First-principles data

compound & symmetry & case & measured & functional & remark & mean electron effective mass [electron masses] \\
\hline
ordered Sc$_{0.5}$Al$_{0.25}$Ga$_{0.25}$N & Pm, monoclinic & 1/1 SL & - & AM05 & - & 0.34 \\
ordered RuPSe$_{0.5}$S$_{0.5}$ & P$\bar{1}$, triclinic & 4/4 SL & - & PBEsol & - & 1.34 \\
CsBaSb & P4/nmm, tetragonal & - & - & mBEEF & - & 0.32 \\
SnPbMg$_{2}$Se$_{2}$Te$_{2}$ & P3m1, trigonal & 2/2 SL & - & GLLB-SC & doubtful & 0.43 \\
Be$_{4}$IrAl & F$\bar{4}$3m, cubic & - & - & r2SCAN & - & 0.20 \\
ordered Cs$_{0.5}$Rb$_{1.5}$PtSb$_{2}$ & Amm2, orthorhombic & - & - & PBEsol & - & 0.20 \\
ordered BaAl$_{0.5}$Ga$_{0.5}$SnH & P3m1, trigonal & 2/2 SL & - & r2SCAN & - & 0.08 \\
MgAl$_{2}$Se$_{4}$ & P$\bar{4}$2m, tetragonal & - & - & WC & - & 0.19 \\
ZrSnO4 & Cmmm & 1 + 1 superlattice & - & r2SCAN & - & 0.40 \\
ordered Cs$_{0.5}$K$_{0.5}$BaSb & P$\bar{3}$m1, trigonal & 1/1 SL & - & HSEsol & - & 0.34 \\
ordered CsAuTe$_{0.5}$Se$_{0.5}$ & Amm2, orthorhombic & 1/1 SL & - & LDA & - & 0.43 \\
NiPtO$_{4}$ & P$\bar{3}$m1, trigonal & 1/1 SL & - & r2SCAN+rVV10 & - & 1.13 \\
ordered PbHf$_{0.5}$Zr$_{0.5}$O$_{3}$ & Amm2, orthorhombic & 2/2 SL & - & vdW-DF-C09 & - & 0.34 \\
BiSeI & P63mc & - & - & optPBE-vdW & - & 0.58 \\
Ag$_{2}$ScAlO$_{4}$ & P2/m, monoclinic & 1/1 SL & - & LDA & - & 0.53 \\
PNBr2 & Cmc21 & - & - & PBEsol+D3(BJ) & - & 1.78 \\
Ba$_{2}$SrMgS$_{4}$ & P2/m, monoclinic & - & - & BEEF-vdW & - & 0.48 \\
ordered Hg$_{0.5}$Cd$_{0.5}$S & Cm, monoclinic & - & - & r2SCAN & - & 0.07 \\
ordered CuCNSe$_{0.5}$S$_{0.5}$ & P3m1, trigonal & 2/2 SL & - & PBEsol & - & 0.48 \\
tetragonal barium metatitanate & - & - & electron mass 6.5 m_e & PBEsol & - & 0.59 \\
LaYAu2O4 & P-3m1 & 1 + 1 superlattice & - & mBJ & - & 0.74 \\
Nb$_{2}$CoIrSi$_{2}$ & P$\bar{4}$m2, tetragonal & 1/1 SL & - & PBEsol & doubtful: two programs disagree under PBEsol & 0.19 \\
GaVO4 & P2/c & - & - & PBEsol & - & 1.50 \\
chalcopyrite zinc silicon diphosphide & I$\bar{4}$2d, tetragonal & - & electron mass 0.11 m_e (300 K, Hall effect) & HSE06 & - & 0.33 \\
Tl2Ag2SeS & P4mm & 1 + 1 superlattice & - & PBEsol & doubtful: the gap is so narrow that the bands may be inverted & 0.13 \\
ordered Na$_{2}$Si$_{0.5}$Ge$_{0.5}$O$_{3}$ & Cm, monoclinic & 2/2 SL & - & PBEsol & - & 0.46 \\
Li$_{2}$Nb$_{2}$FeRuPb$_{2}$ & P$\bar{4}$m2, tetragonal & 1/1 SL & - & r2SCAN & doubtful & 0.46 \\
ordered CaGe$_{0.5}$Si$_{0.5}$N$_{2}$ & I$\bar{4}$, tetragonal & - & - & BLYP & - & 0.37 \\
SrLiCuO$_{2}$ & P$\bar{4}$m2, tetragonal & 2/2 SL & - & HSE06 & - & 0.45 \\
ZnSiSbAs & I2$_{1}$2$_{1}$2$_{1}$, orthorhombic & 1/1 SL & - & PBEsol & doubtful: the gap is so narrow that the bands may be inverted & 0.04 \\
SnSeS & I212121 & 1 + 1 superlattice & - & r2SCAN & - & 0.31 \\
InAl2NP2 & P3m1 & - & - & EV93 & - & 0.14 \\